Computed values

Crystal	Symmetry	Method	Remark	Highest-frequency Γ mode without LO–TO splitting [1/cm]
HfMoN2	No. 187	PBE	without LO-TO splitting	520
TaSiC2	No. 160	PET-OMat-S (machine-learned potential)	without LO-TO splitting	722
TaNbN	No. 156	PET-MAD-S 1.6 (machine-learned potential)	without LO-TO splitting	505
BiSb3Se4Te2	Pm	PET-OMAD-S+D3(BJ) (machine-learned potential)	without LO-TO splitting	183
TaNbN2	Amm2	PET-OMat-S (machine-learned potential)	without LO-TO splitting	598
Hf3CN2	No. 164	PET-OMat-S (machine-learned potential)	without LO-TO splitting	605
MgSn3O4	I4mm	rev-vdW-DF2	without LO-TO splitting	562
CoNiCu	P3m1	MACE-MPA-0 (machine-learned potential)	without LO-TO splitting	245
HfGeO4	Cmmm	r2SCAN	without LO-TO splitting	820
TiSnTe4	No. 74	PET-OMAD-S (machine-learned potential)	without LO-TO splitting	241
NbWSi4	No. 65	PBEsol	without LO-TO splitting	400
HfSnS4	No. 74	PET-OMAD-S (machine-learned potential)	without LO-TO splitting	328
Hf2SnS6	No. 12	optB88-vdW	without LO-TO splitting	325
BiSi2NbO8	No. 119	MACE-MPA-0 (machine-learned potential)	without LO-TO splitting	984
B2NP	No. 160	PET-OMat-S (machine-learned potential)	without LO-TO splitting	984
BeZn3S3Se	No. 160	PET-MAD-S 1.6 (machine-learned potential)	without LO-TO splitting	609
SnSi4C3Ge2	P3m1	PET-OMAD-S (machine-learned potential)	without LO-TO splitting	764
Hf2SiSn	P21/m	PBEsol	without LO-TO splitting	398
VMo3	No. 65	PBEsol	without LO-TO splitting	286
Ti2PtNiSi2	No. 31	PET-OMat-S (machine-learned potential)	without LO-TO splitting	423
Ga2AlAsSb2	P3m1	SevenNet-l3i5 (machine-learned potential)	without LO-TO splitting	316
AgCuNiSn	No. 216	PBEsol	without LO-TO splitting	189
Mg3Zn2O5	C2/m	SevenNet-0 (machine-learned potential)	without LO-TO splitting	551
Fe2CoAg	No. 47	PBE	without LO-TO splitting	238